Calculations on a neutral Se-on-Sc antisite (site 2 of 3) in Sc5Se8 (space group C2/m) (26-atom cell) with r²SCAN yield a N(E) within ~0.4 eV of EF of 0.298 states/eV per atom. Calculations on the (010) surface of Ta₄Pd (space group Fmmm, no. 69) (slab thickness = 9.0 Å) with r²SCAN yield a N(E) within ~0.2 eV of EF of 0.956 states/eV per atom. Calculations on a slab cut parallel to the (001) plane of CaPtH₄ (slab thickness of about 10 Å, indexed in the ordered cell, H atoms nearest the surface replaced with F) with GGA-PBEsol yield a separation of the outermost nuclei along the surface normal of 10.26 Å and a nearest-neighbour distance from a substitution site to the rest of the slab of 2.097 Å. Calculations on neutral antisite Mo on the Pd sublattice (5-fold site) in MoPd₂Ge₃ (space group Pmc2₁, no. 26) (24-atom supercell) with GGA-PBEsol yield a N(E) within ~0.4 eV of EF of 0.421 states/eV per atom. With GGA-PBEsol, we obtain for a neutral Sr vacancy in KSrBr₃ (space group R3̄, no. 148) (pure-element reservoirs, 30-atom supercell) a defect formation energy of 7.35 eV. With LDA, we obtain for the (001) surface of CuTeSe (space group P2₁3, no. 198) (slab thickness = 6.3 Å) a workfunction of 5.32 eV. Calculations on neutral antisite Sc on the Pd sublattice in Mg₂Sc₂Pd (space group I4/mmm, no. 139) (25-atom supercell) with r²SCAN yield a N(E) within ~0.4 eV of EF of 0.799 states/eV per atom. With optB88-vdW, we obtain for a Sb atom occupying a Si lattice site (site 2 of 4) in Sn₂Si₂Ge₃ (space group Cm, no. 8) (1-in-12 replacement) a computed energy separation between the highest filled and lowest empty states of 0.000 eV. Calculations on a Se atom occupying a Cu lattice site in wurtzite-stannite Cu₂CdSiS₄ (1-in-8 replacement) with SCAN+rVV10 yield a total spin moment per cell of 1 μB and a largest local spin magnetic moment μ_spin of 0.262 μB. With rSCAN, we obtain for a Br atom occupying a Cl lattice site in a sheet of scandium oxychloride (1-in-8 replacement) an electron affinity χ of 3.94 eV. Calculations on the (110) surface of WCrB₂ (space group I4₁md, no. 109) (slab thickness = 4.3 Å) with HISS yield a workfunction of 4.70 eV. With HSE, we obtain for neutral antisite Ca on the Sr sublattice in SrCa₂Ga₂ (space group P4/mbm, no. 127) (30-atom supercell) a N(E) within ~0.4 eV of EF of 0.574 states/eV per atom. Calculations on the (001) surface of vanadium tetraphosphide (space group C2/c, no. 15) (slab thickness = 5.4 Å) with HSE yield a N(E) within ~0.2 eV of EF of 0.202 states/eV per atom. Calculations on HfTiSi₂ (space group C2, no. 5) with SevenNet-0 (machine-learned potential) yield a Debye temperature ΘD from the average sound velocity of 379.8 K. Calculations on a neutral Ta vacancy (site 3 of 3) in Ta₅Mo₃ (space group P4/mmm, no. 123) (32-atom supercell) with rMS-RPBEl yield a N(E) within ~0.4 eV of EF of 0.948 states/eV per atom. Calculations on the (010) surface of CsGaCl₃ (space group P1̄, no. 2) (slab thickness = 19.9 Å) with GGA-PBEsol yield a nearest-neighbor distance averaged over all atoms of 2.480 Å, a film thickness measured between the outermost atomic centers of 18.26 Å and a minimum nearest-neighbour distance of 2.211 Å. Calculations on a Ni atom occupying a Se lattice site (site 2 of 2) in γ-indium monoselenide (space group R3m, no. 160) (1-in-14 replacement) with SCAN+rVV10 yield a computed largest eigenvalue gap in the neighborhood of the Fermi level of 0.659 eV and a computed energy separation between the highest filled and lowest empty states of 0.659 eV. In the lab, undoped InSe (γ, R3m) shows a band gap of 1.25 eV (single crystal, 298 K, PL peak energy, exfoliated multilayer flake about 20 nm thick, photoluminescence). With HISS, we obtain for the (110) surface of Ge₃Si (space group I4̄2d, no. 122) (H-terminated 11.9 Å slab) a computed min. direct gap of 1.827 eV. With optB88-vdW, we obtain for a slab cut parallel to the (001) plane of MgTaGe (slab thickness of about 14 Å, indexed in the ordered cell, Mg atoms nearest the surface replaced with In) a N(E) within ~0.2 eV of EF of 0.564 states/eV per atom. Calculations on a neutral Ga-on-Zn antisite (4-fold site) in Sr2Pt4Zn3Ga (space group P-4m2) (30-atom cell, from the pure elements) with r²SCAN yield a defect formation energy of -0.34 eV. Calculations on a neutral F vacancy in CoF2 (space group Pa-3) (24-atom cell) with r²SCAN (remark: not the ground state; doubtful: the run may have ended in a false, metastable or unconverged electronic or spin state) yield a N(E) within ~0.4 eV of EF of 0.477 states/eV per atom. Calculations on the (010) surface of wolframite-type gallium tantalate (slab thickness = 16.7 Å) with HSE yield an electron affinity χ of 3.70 eV. Calculations on Pb₃Zr₂SnO₉ (space group Cm, no. 8) with r²SCAN yield an average distance from Zr to its 5 nearest neighbors of 2.091 Å. With r²SCAN, we obtain for Cd₂Au₂InSn (space group P4̄m2, no. 115) a volume per atom of 23.3 Å³ per atom. With optB88-vdW, we obtain for a neutral Cu vacancy in LaCu₂O₄ (space group I4₁/a, no. 88) (28-atom supercell) a N(E) within ~0.4 eV of EF of 0.305 states/eV per atom, a spin polarisation in the vicinity of the Fermi level of 6.82 %, a total spin moment per cell of 0.810 μB and a largest local spin magnetic moment μ_spin of 0.255 μB. Calculations on the (100) surface of Pt₄Pd₃ (space group Immm, no. 71) (slab thickness = 6.9 Å) with r²SCAN yield a surface energy γ of 1.94 J/m². Calculations on a neutral F self-interstitial in NiRhF₆ (space group P312, no. 149) (24-atom supercell) with HSE12s (remark: doubtful) yield a computed largest eigenvalue gap in the neighborhood of the Fermi level of 2.631 eV. Calculations on an In atom occupying a Sn lattice site in Zr₅Pb₃Sn (space group P6₃/mcm, no. 193) (1-in-4 replacement) with OFR2 (remark: doubtful: it includes the strain energy of another functional's geometry) yield a substitution energy of 0.43 eV. With GGA-PBEsol, we obtain for the (101̄0) surface of ScGaO₃ (space group P6₃/mmc, no. 194) (slab thickness = 8.6 Å) an electron affinity χ of 3.83 eV. With r²SCAN, we obtain for a neutral Rh vacancy (site 2 of 4) in Mg₃LaRh₈ (space group Cm, no. 8) (pure-element reservoirs, 36-atom supercell) a defect formation energy of 1.32 eV. With HSE, we obtain for a N atom occupying an O lattice site (site 2 of 3) in zinc tantalate (space group Imm2, no. 44) (1-in-24 replacement) (remark: doubtful) a computed largest eigenvalue gap in the neighborhood of the Fermi level of 1.878 eV. Experimentally, undoped ZnTa2O6 (Pbcn) has a band gap of 4.36 eV. With SCAN+rVV10, we obtain for neutral antisite Au on the In sublattice in Au₂InAl₃ (space group P4̄m2, no. 115) (24-atom supercell) a N(E) within ~0.4 eV of EF of 0.308 states/eV per atom.